Simulation summary

orthorhombic PtCaP (space group Pmc2$_{1}$) by PET-OMat-S (machine-learned potential) -> average volume per atom 20.1 Å3/atom
orthorhombic Zn$_{2}$HgMgTe$_{4}$ (space group Amm2) by MN12-SX -> calculated lowest direct band-gap energy E$_{dir}$ 1.335 eV
orthorhombic GaCsTe$_{2}$ (space group Ama2) by HSE06 hybrid DFT -> calculated band gap 2.29 eV
tetragonal LaBa$_{2}$SbO$_{6}$ (space group P4/mmm), lattice fixed to that of Ba$_{2}$TlSbO$_{6}$ by HSE12s -> calculated band gap 0.00 eV
orthorhombic CFN (space group Pmmn) by DFT-LDA (remark: doubtful: it relaxed to a cell whose proportions differ from the given one's by over 8%) -> formation energy from the elements -0.10 eV atom⁻¹
tetragonal Co$_{2}$Ru$_{3}$ (space group I4/mmm), under uniaxial strain of -2.4% in the [001] direction by PET-OMat-S (machine-learned potential) -> average volume per atom 12.6 Å3/atom
tetragonal Al$_{4}$Ga$_{2}$P$_{3}$Sb$_{3}$ (space group P$\bar{4}$m2), P$\bar{4}$m2-ordered, unlike-pair fraction 22% by r2SCAN meta-GGA -> electron effective mass m* 0.18 m0
MgCuSb (space group P63/mmc) by vdW-DF-cx (remark: without LO-TO splitting) -> highest phonon wavenumber at q = 0 (without LO–TO splitting) 255 cm⁻¹